Calculated properties

compound & system & method & remark & dopant scattering potential for holes (rms matrix element times cell volume, between states 0.57 Å⁻¹ apart and 0.35 eV from the band edge) [eV Å³] \\
\hline
Be-substituted BAs (F-43m, 1.56% Be occupancy on the B site, 5.7×10²⁰ cm⁻³) & neutral dopants on a regular lattice, r2SCAN cell of the dopant-free crystal, SOC off & HSE06 on r²SCAN geometries & not checked against measurements & 33 \\